crystal & space group & method & result \\
\hline
double perovskite Ba$_{2}$HoNbO$_{6}$ & - & DFT (r2SCAN) & number of electrons in occupied 5p states per Ba atom 5.9; centroid of the occupied Ba 5p PDOS (E$_{VBM}$ = 0) -10.77 eV; number of electrons in occupied 5d states per Ho atom 1.4; centroid of the occupied Ho 5d PDOS (E$_{VBM}$ = 0) -2.40 eV; number of electrons in occupied 4d states per Nb atom 2.6; centroid of the occupied Nb 4d PDOS (E$_{VBM}$ = 0) -3.21 eV \\
calcium bismuth tantalum oxide (CaBi$_{2}$TaO$_{8}$) & Cmmm, no. 65 & DFT (r2SCAN) & number of electrons in occupied 6s states per Bi atom 1.2; centroid of the occupied Bi 6s PDOS (E$_{F}$ = 0) -9.74 eV; number of electrons in occupied 6p states per Bi atom 1.1; centroid of the occupied Bi 6p PDOS (E$_{F}$ = 0) -5.33 eV; number of electrons in occupied 5d states per Ta atom 2.3; centroid of the occupied Ta 5d PDOS (E$_{F}$ = 0) -4.76 eV \\
AuSn3P2 & I4/mmm & DFT (r2SCAN) & number of electrons in occupied 5d states per Au atom 9.6; centroid of the occupied Au 5d PDOS (E$_{F}$ = 0) -5.14 eV; number of electrons in occupied 5s states per Sn atom 1.6; centroid of the occupied Sn 5s PDOS (E$_{F}$ = 0) -6.89 eV; number of electrons in occupied 5p states per Sn atom 2.2; centroid of the occupied Sn 5p PDOS (E$_{F}$ = 0) -4.16 eV \\
Mg$_{2}$Ni$_{3}$Ga$_{4}$ intermetallic & Fmmm, no. 69 & DFT (r2SCAN) & number of electrons in occupied 3d states per Ni atom 8.9; centroid of the occupied Ni 3d PDOS (E$_{F}$ = 0) -1.97 eV; number of electrons in occupied 4s states per Ga atom 1.2; centroid of the occupied Ga 4s PDOS (E$_{F}$ = 0) -6.62 eV; number of electrons in occupied 4p states per Ga atom 2.5; centroid of the occupied Ga 4p PDOS (E$_{F}$ = 0) -3.80 eV \\
C$_{28}$H$_{22}$Cl$_{4}$O$_{4}$ & P$\bar{1}$, no. 2 & r2SCAN+rVV10 & number of electrons in occupied 2p states per C atom 2.7; centroid of the occupied C 2p PDOS (E$_{VBM}$ = 0) -5.36 eV; number of electrons in occupied 1s states per H atom 0.6; centroid of the occupied H 1s PDOS (E$_{VBM}$ = 0) -5.76 eV; number of electrons in occupied 2p states per O atom 4.6; centroid of the occupied O 2p PDOS (E$_{VBM}$ = 0) -4.51 eV \\
strontium tin vanadium oxide (SrSnV$_{2}$O$_{8}$) & P$\bar{3}$m1, no. 164 & DFT (r2SCAN) & number of electrons in occupied 5s states per Sn atom 0.5; centroid of the occupied Sn 5s PDOS (E$_{VBM}$ = 0) -6.65 eV; number of electrons in occupied 5p states per Sn atom 0.8; centroid of the occupied Sn 5p PDOS (E$_{VBM}$ = 0) -4.23 eV; number of electrons in occupied 3d states per V atom 2.9; centroid of the occupied V 3d PDOS (E$_{VBM}$ = 0) -2.94 eV \\
Ag1 Au1 Ba1 F6 & C2 & DFT (r2SCAN) & number of electrons in occupied 2p states per F atom 5.7; centroid of the occupied F 2p PDOS (E$_{VBM}$ = 0) -4.16 eV \\
LaAl$_{5}$ intermetallic & P6/mmm, no. 191 & DFT (r2SCAN) & number of electrons in occupied 5d states per La atom 2.3; centroid of the occupied La 5d PDOS (E$_{F}$ = 0) -2.42 eV; number of electrons in occupied 4f states per La atom 0.2; centroid of the occupied La 4f PDOS (E$_{F}$ = 0) -1.26 eV; number of electrons in occupied 3p states per Al atom 2.1; centroid of the occupied Al 3p PDOS (E$_{F}$ = 0) -3.75 eV \\